Computed values

BaCoAsO$_{6}$ in P312, No. 149
functional: DFT-PBEsol
shear modulus (Hill average): 45.78 GPa
Young's modulus (Hill average): 120.5 GPa
elastic constant C11: 219.4 GPa
elastic constant C12: 100.1 GPa
elastic constant C13: 61.72 GPa
elastic constant C33: 139.8 GPa

HfPt$_{2}$Au in P4/mmm, No. 123, constrained to the HfPt$_{2}$Ni lattice
functional: DFT-r2SCAN
density of states within about 0.2 eV of the Fermi level: 0.967 states/eV per atom
mean Fermi velocity: 2.247 10⁵ m/s
Drude plasma energy (mean over directions): 3.385 eV
Drude plasma energy (in the basal plane): 2.866 eV
Drude plasma energy (along c): 4.236 eV
resistivity times mean free path, ρλ (mean over directions): 12.22 10⁻¹⁶ Ω m²

Mn$_{2}$Co$_{3}$Ga in Cmmm, No. 65
functional: DFT-PBEsol
volume: 11.2 Å³/atom

Cd$_{3}$ZnSe$_{3}$Te in Cm, No. 8
functional: r²SCAN0
theoretical band gap: 2.26 eV

β-tin, under biaxial strain of +2.4% in the (100) plane, other dimensions fixed
functional: DFT-r2SCAN
mean distance to the nearest neighbour: 3.085 Å
shortest distance from Sn to its first shell of neighbours: 3.085 Å
longest distance from Sn to its first shell of neighbours: 3.272 Å

Ta2GaC MAX phase in P63/mmc, +2.4% biaxial strain in the (0001) plane, other dimensions held
functional: SevenNet-l3i5 (machine-learned potential)
remark: without LO-TO splitting
highest zone-center phonon: 567 cm-1

BaCa$_{8}$As$_{5}$P in P1, No. 1
functional: DFT-r2SCAN
longitudinal speed of sound in a polycrystal: 4.609 km/s
transverse speed of sound in a polycrystal: 2.570 km/s
elastic Debye temperature: 274.9 K

NaLi$_{2}$MoF$_{6}$ in R-3, No. 148, ε_[0001] = +1.5%, uniaxial
functional: LC-ωPBE
theoretical band gap: 10.62 eV

AlO$_{6}$Sr$_{2}$Ti in Fm$\bar{3}$m
functional: DFT-PBEsol
remark: without LO-TO splitting
highest zone-center phonon: 777 cm-1

CdCuOS in P4/nmm, No. 129
functional: DFT-PBEsol
theoretical band gap: 0.00 eV

ScZrCu$_{2}$ in P4mm, No. 99
functional: DFT-r2SCAN
density of states within about 0.2 eV of the Fermi level: 0.866 states/eV per atom
mean Fermi velocity: 2.821 10⁵ m/s

Mg$_{3}$Hg$_{2}$ZnTe$_{6}$ in P3m1, No. 156
functional: DFT (LDA)
theoretical band gap: 0.40 eV

B$_{7}$N$_{6}$P in R3m, No. 160
functional: DFT-PBEsol
density of states within about 0.4 eV of the Fermi level: 0.061 states/eV per atom

TaNb2Mo3 in P4/mmm, on the lattice of TaW2Mo3
functional: DFT-r2SCAN
mean distance to the nearest neighbour: 2.751 Å
mean distance from the Nb site to its 8 nearest neighbours: 2.751 Å

Ti$_{4}$Ta$_{4}$SiGe$_{3}$ in Amm2, No. 38, ε$_{biax}$ = -2.4% in the (100) plane
functional: DFT-PBEsol
density of states within about 0.4 eV of the Fermi level: 0.582 states/eV per atom
energy relative to the unstrained cell: 24.44 meV/atom
mean in-plane stress, positive in tension: -10.27 GPa

chalcopyrite CuBSe$_{2}$, ε$_{biax}$ = -4.5% in the (100) plane
functional: DFT-r2SCAN
volume: 16.1 Å³/atom

ordered Mg$_{0.25}$Zn$_{0.75}$Se in P3m1, No. 156
functional: DFT-r2SCAN
lowest optical phonon at the zone centre (negative if imaginary): 40.71 cm⁻¹
mean lattice thermal conductivity at 300 K: 12.82 W/(m K)
lattice thermal conductivity across the c axis at 300 K: 13.95 W/(m K)
mean lattice thermal conductivity at 300 K with a single isotope of each element: 13.55 W/(m K)

Cs$_{3}$NaMoWO$_{8}$ in P3m1, No. 156, ε$_{biax}$ = +0.5% in the (0001) plane
functional: DFT-r2SCAN
remark: without LO-TO splitting
highest zone-center phonon: 939 cm-1

vanadium monosulfide (VS) in Cm, No. 8, constrained to the NbS lattice
functional: PBEsol+DMFT
largest lasting moment of a d shell in the paramagnet: 1.535 μB
largest instantaneous moment of a d shell: 2.388 μB
mass enhancement of the quasiparticles: 2.911

Ti3Ir2NiInAl2 in Amm2
functional: DFT-PBEsol
bulk modulus: 176 GPa

GaBiO$_{4}$ in Cmmm, No. 65
functional: DFT-r2SCAN
remark: without LO-TO splitting
highest zone-center phonon: 706 cm-1

cesium tin bromide (CsSnBr$_{3}$) in I4/mcm, No. 140
functional: DFT (LDA)
formation energy: -1.51 eV/atom

In3Ga2P3Sb2 in R3m, +2% uniaxial strain along [1-100]
functional: DFT-r2SCAN
lattice constant a: 4.283 Å
lattice constant c: 52.25 Å
density: 4.989 g/cm³
mean distance to the nearest neighbour: 2.533 Å
shortest distance from P to its first shell of neighbours: 2.368 Å
longest distance from P to its first shell of neighbours: 2.596 Å

Li$_{2}$CdSiS$_{3}$Te in Cm, No. 8
functional: DFT-r2SCAN
mean electronic relative permittivity: 5.031
long-wavelength refractive index (mean over directions): 2.243

Ga2Al2BP5 in R3m, +0.5% biaxial strain in the (10-10) plane
functional: DFT-r2SCAN
lattice constant c: 46.48 Å
density: 3.166 g/cm³
mean distance to the nearest neighbour: 2.247 Å
shortest distance from P to its first shell of neighbours: 1.979 Å
longest distance from P to its first shell of neighbours: 2.367 Å
strain normal to the (10-10) plane: -0.311 %

Co8Sn in I4/mmm
functional: DFT-PBEsol
density of states within about 0.2 eV of the Fermi level: 0.992 states/eV per atom
spin polarisation near the Fermi level: -55.23 %
shear modulus (Hill average): 93.23 GPa
Young's modulus (Hill average): 243.2 GPa
elastic constant C11: 330.0 GPa
elastic constant C12: 129.0 GPa

ordered Sn$_{0.6}$Si$_{0.4}$ in Imm2, No. 44
functional: GFN1-xTB (tight binding)
remark: without LO-TO splitting
highest zone-center phonon: 426 cm-1

In$_{2}$Ga$_{2}$P$_{3}$Bi in R3m, No. 160
functional: PET-OMAD-S (machine-learned potential)
bulk modulus: 58 GPa

YbNi$_{4}$Au in F-43m, No. 216
functional: DFT-HSE06
density of states within about 0.2 eV of the Fermi level: 0.471 states/eV per atom
spin polarisation near the Fermi level: -64.03 %
largest spin moment on one atom: 0.713 μB

Sc2InGaN4 in P3m1, +1.6% uniaxial strain along [0001]
functional: DFT-r2SCAN
lattice constant a: 3.446 Å
lattice constant c: 10.94 Å
density: 4.877 g/cm³
mean distance to the nearest neighbour: 2.058 Å
shortest distance from In to its first shell of neighbours: 2.134 Å
longest distance from In to its first shell of neighbours: 2.213 Å

PtGaF$_{6}$ in C2/m, No. 12
functional: vdW-DF3-opt1
theoretical band gap: 0.00 eV

ordered Si$_{0.5}$Ge$_{0.25}$Sn$_{0.25}$ in R3m, No. 160, under biaxial strain of +2.4% in the (0001) plane, other dimensions fixed
functional: DFT-HSE06
theoretical band gap: 0.31 eV